Simulation summary

When one Kr atom in non-crystalline SiO2 of normal mass density from a bond-switching simulation (TS geometry at one supercell's bottleneck, ringed by 7 Si and 7 O atoms and centred 2.3 Å from the nearest atom of the empty host, with a closest Kr–O contact of 2.68 Å) is calculated with r2SCAN+rVV10 (remark: the glass is a bond-switching model), the atoms-in-molecules (AIM) charge on krypton is 0.02 e, the displacement of the most displaced atom of the amorphous host is 0.47 Å and the glass strain energy is 0.57 eV.
When one Kr atom in a-SiC:H with 42 at.% H (modeled as Si40C44H60) (most favorable site in one cell, center to nearest glass atom 2.82 Å before insertion, shortest contact after insertion 2.84 Å for Kr–H, no thermal motion) is calculated with r2SCAN+rVV10 (remark: the glass is a bond-switching model), the atoms-in-molecules (AIM) charge on krypton is 0.00 e, the displacement of the most displaced atom of the amorphous host is 0.03 Å and the glass strain energy is 0.00 eV.
We ran r2SCAN+rVV10 on one Kr atom in organosilicate glass (SiCOH) with CH3/Si = 1/3 (Si30C10O55H30 model) (transition-state geometry, bottleneck of one supercell, Si11O11 ring, centered 1.21 Å from the nearest atom of the pristine host, shortest guest–host distance 2.64 Å for Kr···H) (remark: the glass is a bond-switching model) and found that its atoms-in-molecules (AIM) charge on krypton is 0.01 e, its displacement of the most displaced atom of the amorphous host is 1.69 Å and its glass strain energy is 0.60 eV.
When one Kr atom in a-BN with sp² hybridization (most favorable site in one cell, center to nearest glass atom 2.76 Å before insertion, shortest contact after insertion 3.01 Å for Kr–N, no thermal motion) is calculated with r2SCAN+rVV10 (remark: the glass is a bond-switching model), the atoms-in-molecules (AIM) charge on krypton is 0.00 e, the displacement of the most displaced atom of the amorphous host is 0.25 Å and the glass strain energy is 0.12 eV.